Task: estimate the PBE+D3(BJ) result for the (100) surface of Al₃Ag (C2/m, #12) (9.6 Å slab).
Answer: electron work function 4.0 eV

Q: What does WC give for a neutral selenium-on-tin antisite in SnGeSSe (R3m, #160) (cell size N_atoms = 28)?
A: The calculated HOMO-LUMO gap is 0.000 eV.

Q: What does PET-OMat-S (machine-learned potential) give for AlGaIn₂P₄ (Pmm2, #25)?
A: The Debye temperature from elastic constants is 355.1 K.

Task: estimate the PBEsol result for the (110) surface of Sn₃Cu₂Au (C2/m, #12) (12.4 Å slab).
Answer: average distance from each atom to its closest neighbor 2.608 Å, film thickness measured between the outermost atomic centers 11.41 Å and shortest interatomic distance d_min 2.518 Å

Q: What does PET-OMat-S (machine-learned potential) give for Cu (copper)?
A: The longitudinal sound speed in the polycrystalline material is 4.847 km/s, the isotropic aggregate V_S is 2.337 km/s and the Debye temperature from elastic constants is 343.7 K.
In experiments on it, the longitudinal speed of sound is 5 km/s (298 K), the transverse speed of sound is 2325 m/s, or 2.325 km/s (293 K) and the Debye temperature is 315 K (3-layer polytype, calorimetric, Debye curve matched to heat capacity at half of 3R).

Q: What does WC give for the (010) surface of SnZnAsP (Cc, #9) (8.1 Å slab)?
A: The EA is 4.3 eV.

Task: estimate the PBEsol result for the (010) surface of PdSeS (Pca2₁, #29) (11.4 Å slab).
Answer: surface energy 0.9 J m⁻²

Task: estimate the PBE result for the (001) surface of NiB (nickel monoboride) (Cmcm, #63) (7.4 Å slab).
Answer: electronic DOS in a window of about ±0.2 eV centered on the Fermi energy 0.333 states/eV per atom